First-principles data

## H2 on unpassivated In0.5Ga0.5As(110), non-dissociative adsorption, θ = 0.69 nm⁻²
r2SCAN+rVV10 results
remark: the alloy is an ordered stand-in
shortest nonbonded distance from adsorbate H to surface In: 2.86 Å
largest change in H-H bond length on adsorption: 0.007 Å

## reaction Ru(C2H5)Cp(CO)2* → Ru(cyclo[CCHCHCHCH])(C2H5)(CO)2* + H* on Ru(10-15) precovered with 8.9 CO per nm², cell cross-section 1.69 nm^2
RPBE//rev-vdW-DF2 results
remark: the barrier may be far too high, as the path may not begin at the reactant's lowest pose; any barrier to entering the layer is left out
energy of the transition state relative to the gas-phase reactant: 3.24 eV